Simulation summary

Calculations on TiSi (Cmcm) with DFT (LDA) yield a volume of 14.1 Å³/atom. Calculations on GeS (germanium monosulfide) (R3m) with DFT-PBEsol yield a lattice constant a of 3.761 angstrom and a cell parameter along the c axis of 9.409 angstrom. With DFT-r2SCAN, we obtain for a Cd atom occupying a Mn lattice site (Cd_Mn) in Ca₂MnO₆Sb (P2₁/m) (1 out of 4) (remark: not the ground state) a lattice constant a of 5.447 angstrom, a lattice parameter b of 7.762 angstrom, a cell parameter along the c axis of 5.615 angstrom, a mean distance between the dopant and its 4 nearest neighbours of 2.204 angstrom and a relative variation of the volume per atom of 1.061 %. Calculations on neutral H in an interstitial position (Hᵢ) in FeNaO₈S₂ (C2/m) (36-atom host supercell, chemical potentials taken from the elemental phases) with DFT-HSE06 (remark: not the ground state; doubtful: it includes the strain energy of another functional's geometry) yield a formation energy E_f of -0.13 eV. Calculations on Au₂Bi₃ (P6₃/mmc) with DFT-PBEsol (remark: doubtful) yield a density of states within about 0.2 eV of the Fermi energy of 0.450 states/eV per atom. Calculations on ordered PdTe₁.₂₅S₀.₇₅ (P3m1) with DFT (LDA) yield a density of states within about 0.4 eV of the Fermi energy of 0.460 states/eV per atom. With vdW-DF2, we obtain for a neutral vacancy on the Zn sublattice (V_Zn) in Cd₂MgO₄Zn (P1) (32-atom host supercell, chemical potentials taken from the elemental phases) (remark: doubtful: it includes the strain energy of another functional's geometry) a formation energy E_f of 6.00 eV. Calculations on a neutral Al-on-Fe antisite defect (Al_Fe) in Al₈Fe₄Lu (I4/mmm) (26 atoms per supercell) with DFT-PBEsol yield a density of states within about 0.4 eV of the Fermi energy of 0.533 states/eV per atom, a spin polarisation of the electronic states near the Fermi level of -16.91 %, a total spin magnetic moment of the cell of 7.388 μB and a largest single-site spin moment (m_max) of 1.389 μB. Calculations on Al₄Ir₂RhTi(11-20) surface (R-3m) (8.5-Å-thick slab) with DFT-HSE06 (remark: not the ground state; doubtful) yield a largest single-site spin moment (m_max) of 0.529 μB. Calculations on O₆SnTa₂ (C2/m) with mBEEF yield a calculated band gap of 2.57 eV. Calculations on a neutral Ag vacancy (next to 4 Ag, 4 Au and 4 Mg) in Mg2Au3Ag4 (C2/m) (36-atom cell) with DFT-PBEsol yield a density of states within about 0.4 eV of the Fermi energy of 0.284 states/eV per atom. With DFT-PBEsol, we obtain for a neutral vacancy on the In sublattice (V_In) in Ca₃GeIn₃Pd₂ (P31m) (27-atom host supercell, chemical potentials taken from the elemental phases) a formation energy E_f of 1.46 eV. With r²SCAN+D3(BJ), we obtain for a freestanding sheet of BiSb₂ScSe₆ (Cm) (number of layers: 1) (remark: doubtful) an electron affinity χ of 4.34 eV. Calculations on a Sb atom occupying a Bi lattice site (Sb_Bi) in BiCuSr (P-6m2) (1 out of 8) with DFT-r2SCAN yield a substitution energy E_sub of -0.58 eV. With vdW-DF-cx, we obtain for IrLa₃Ni₂Zn₃(10-10) surface (P-62m) (18.5-Å-thick slab) a calculated band gap of 0.00 eV. With PBEsol+DMFT, we obtain for B₆Nb₂Sc (P6/mmm) a maximum long-time d-shell magnetic moment in the paramagnetic phase of 0.077 μB, a largest unscreened (instantaneous) d-shell local moment of 1.674 μB and a mass enhancement m*/m of 1.049.